Computed values

W2STe3 (P-3m1) by r2SCAN+rVV10 => theoretical energy separation between the highest filled and lowest empty states 0.069 eV
Y6NiBr10 (P-1), bromine-site tellurium (TeBr) (site 4 of 5), 1-in-20 replacement by DFT-PBEsol => theoretical energy separation between the highest filled and lowest empty states 0.000 eV
Hf3Zr2S6Se4 (P3m1), neutral missing hafnium atom (VHf) (next to 6 Se), periodic cell with 45 atoms by DD-PBE0 (remark: doubtful: the moment doesn't fit the electron count, so bands are partly filled on this k-mesh) => theoretical energy separation between the highest filled and lowest empty states 0.000 eV, net spin magnetisation per cell 1.5 Bohr magnetons, maximum atom-resolved spin moment 0.192 Bohr magnetons
SnGe5Si2 (P3m1) by DFT-r2SCAN => theoretical energy separation between the highest filled and lowest empty states 0.000 eV